compound; symmetry; case; theory; remark; result
GaIn₂Li₄Sb; R3̄m; -; MACE-MPA-0 (machine-learned potential); -; bulk modulus B0 30 GPa
ZrSnS2Se2; -; sheet; PBEsol; doubtful; vacuum work function 6.05 eV
HfSSe; P2/m; +0.75% biaxial strain in the (100) plane; PET-OMat-S+D3(BJ) (machine-learned potential); -; "strain-induced change in total energy 1.221 meV per atom; average in-plane stress (tensile positive) 1.134 GPa"
platinum monogermanide; P6₃/mmc; -; r2SCAN; -; "DOS within ~0.2 eV of EF 0.407 states/eV per atom; ⟨vF⟩ 8.276 10⁵ m/s"
CuAuNa₄P₂; C2/m; under biaxial strain of -1.5% in the (100) plane; PBE; -; volume per atom 20.4 Å³ per atom
Al₂Ga₄N₃As₃; P3m1; under biaxial strain of -2% in the (0001) plane; PET-MAD-S 1.6 (machine-learned potential); -; volume per atom 15.9 Å³ per atom
CoPtB₂; Pmn2₁; -; SevenNet-l3i5 (machine-learned potential); -; bulk modulus B0 265 GPa
SnCd₂GeO₆; R3; lattice parameters set to Zn₂SnGeO₆ values; HSE06; -; computed direct gap Eg,dir 2.998 eV
Co₇Mo₃W₃; R3m; -; LDA; -; volume per atom 12.0 Å³ per atom
ordered Hf₀.₅Zr₀.₅S₂; P3̄m1; -; PBE+D3(BJ); -; "length of lattice vector a 3.619 Å; lattice parameter c 11.46 Å; crystal density 5.084 g/cm³; ⟨dNN⟩ 2.548 Å; smallest first-neighbour distance of hafnium 2.544 Å; longest center-to-vertex distance in the Hf coordination polyhedron 2.544 Å"
SrCaTi2O6; P4mm; +3.6% biaxial strain in the (001) plane, other dimensions held; PBEsol; -; "strain-induced change in total energy 36.00 meV per atom; average in-plane stress (tensile positive) 12.59 GPa"
ScGaLa₂O₆; P4/mmm; under 5 GPa pressure; LDA; -; volume per atom 11.7 Å³ per atom
Au₂FI; Amm2; -; PBE+D3(BJ); -; "Fermi-level density of states 0.520 states/eV per atom; ⟨vF⟩ 2.961 10⁵ m/s; Hill shear modulus 7.58 GPa; Hill-averaged Young's modulus 21.38 GPa; Poisson's ratio νH in the Hill approximation 0.411; longitudinal acoustic velocity (polycrystalline average) 2.183 km/s"
InAuRb₂I₆; Fm3̄m; -; WC; -; volume per atom 39.9 Å³ per atom
AuLa; Cmcm; under biaxial strain of -1% in the (001) plane; PBEsol; -; min. optical phonon freq. at Γ (imag. as negative) 61.61 cm-1
NiCs₂O₂; I4/mmm; -; PBE; -; largest single-site spin moment (m_max) 1.140 μB